- intergranular diffusion of F along the Σ13 (431)[-111] symmetric tilt grain boundary of bcc W: r²SCAN (remark: this method missed its lab check) E_segr vs the solute in its ground-state site in bulk W (<0 = bound) -2.99 eV